Simulation summary

[r²SCAN+rVV10] 180° ferroelectric domain wall parallel to (110) in the polar orthorhombic (Pca2_1) phase of Hf0.5Zr0.5O2, with the tetragonal pattern kept and the polar layers shifted by half a cell, cations ordered in planes that alternate along a: mean Zr bond length in the bulk-like region of a domain = 2.159 Å, mean Hf bond length in the bulk-like region of a domain = 2.144 Å, lav(Hf), domain wall = 2.173 Å, lav(Zr), domain wall = 2.186 Å, ⟨d(Zr)⟩, saddle point of wall motion = 2.178 Å, ⟨d(Hf)⟩, saddle point of wall motion = 2.163 Å
[r²SCAN+rVV10] 180° ferroelectric domain wall parallel to (010) in the polar orthorhombic (Pca2_1) phase of ZrO2, with the tetragonal pattern reversed and the polar layers shifted by half a cell: mean Zr bond length in the bulk-like region of a domain = 2.160 Å, lav(Zr), domain wall = 2.162 Å, ⟨d(Zr)⟩, saddle point of wall motion = 2.236 Å
[r²SCAN+rVV10] 180° ferroelectric domain wall parallel to (010) in the polar orthorhombic (Pca2_1) phase of Hf0.500Zr0.500O2, with the tetragonal pattern reversed and the polar layers in register, which is locally Pbca, one random arrangement of 168 sites: mean Zr bond length in the bulk-like region of a domain = 2.158 Å, mean Hf bond length in the bulk-like region of a domain = 2.145 Å, lav(Zr), domain wall = 2.157 Å, lav(Hf), domain wall = 2.143 Å
[r²SCAN+rVV10] the 180° domain wall on (010) in polar orthorhombic (Pca21) Zr0.911Si0.089O2, with the tetragonal pattern reversed and the polar layers in register, which is locally Pbca, one random arrangement of 168 sites: mean Zr bond length in the bulk-like region of a domain = 2.213 Å, mean Si bond length in the bulk-like region of a domain = 1.733 Å, lav(Zr), domain wall = 2.234 Å